{"compound": "M-phase (P21/c) ZrO2 (100) film with 6 layers of metal ions and vacuum on both sides", "system": "at +1.5% biaxial strain, bare", "method": "r2SCAN+rVV10", "remark": "not checked against measurements", "spacing between cation layers 1 and 2 (counted from the surface, mean of both faces) [Å]": 2.178, "spacing between cation layers 2 and 3 (counted from the surface, mean of both faces) [Å]": 2.783, "spacing between cation layers 3 and 4 (counted from the surface, mean of both faces) [Å]": 2.223}
{"compound": "a free-standing (210) film of 7 cation layers cut from antipolar orthorhombic (Pbca) HfO2", "system": "indexed on a 10.0 × 5.2 × 5.0 Å cell, bare", "method": "r2SCAN+rVV10", "remark": "not checked against measurements", "spacing between cation layers 1 and 2 (counted from the face with the higher vacuum level) [Å]": 1.824, "spacing between cation layers 2 and 3 (counted from the face with the higher vacuum level) [Å]": 1.658, "spacing between cation layers 3 and 4 (counted from the face with the higher vacuum level) [Å]": 2.036, "spacing between cation layers 4 and 5 (counted from the face with the higher vacuum level) [Å]": 1.506, "spacing between cation layers 5 and 6 (counted from the face with the higher vacuum level) [Å]": 2.209, "spacing between cation layers 6 and 7 (counted from the face with the higher vacuum level) [Å]": 1.280}
{"compound": "vacuum-separated Hf0.5Zr0.5O2 (112) slab containing 8 cation planes and constructed from the tetragonal structure (space group P42/nmc)", "system": "indexed on a 3.6 × 3.6 × 5.2 Å cell, Hf and Zr in alternate planes, with 3 NH3 taken up on each face per 37 Å² cell", "method": "r2SCAN+rVV10", "remark": "not checked against measurements; it may have no barrier to the lower form; only metastable", "spacing between cation layers 1 and 2 (counted from the surface, mean of both faces) [Å]": 1.535, "spacing between cation layers 2 and 3 (counted from the surface, mean of both faces) [Å]": 1.973, "spacing between cation layers 3 and 4 (counted from the surface, mean of both faces) [Å]": 1.758, "spacing between cation layers 4 and 5 (counted from the surface, mean of both faces) [Å]": 1.848}